Computed values

At the HSE level, Na3Ca3NbO7 in R3 shows a calculated band gap of 5.20 eV.
At the r²SCAN level, triclinic Sc5AsS6 in P-1, triclinic shows a density ρ of 3.20 g cm⁻³ and a cohesive energy of the solid of 5.46 eV atom⁻¹.
At the r²SCAN level, Co32Si15B in Pm shows an atomic volume of 10.4 Å3/atom.
According to r²SCAN, monoclinic Al2OsFeTa2 in P2_1/m, monoclinic has a root mean square Fermi velocity of 3.20 10⁵ m/s, a ħω_p,a of 3.03 eV, an ωp,b of 2.80 eV and a Drude plasma frequency for E ∥ c of 3.65 eV.